DFT results

| Compound | Symmetry | Case | Functional | Result |
|---|---|---|---|---|
| tetragonal PdNi6 | #139 | Au_Pd, 1/5 substitution | PBEsol | DOS near E_F (about ±0.4 eV) 1.502 states/eV per atom; electron spin polarization in an energy window around E_F -63.42 %; M_tot per cell 19.67 μB; largest on-site spin moment 0.683 μB |
| infinite-layer SrCuO2 | P4/mmm | Sb substituting for Cu, 12.5% Sb | r2SCAN | DOS near E_F (about ±0.4 eV) 0.171 states/eV per atom |
| orthorhombic YFeIn5 | #47 | Hf_Y, 1/4 substitution | r2SCAN | DOS near E_F (about ±0.4 eV) 0.386 states/eV per atom; M_tot per cell 0.003 μB; largest on-site spin moment 2.581 μB |
| tetragonal ScTiCu4GaAl | #123 | Zn_Cu, 1/16 substitution | HSE06 | DOS near E_F (about ±0.4 eV) 0.231 states/eV per atom |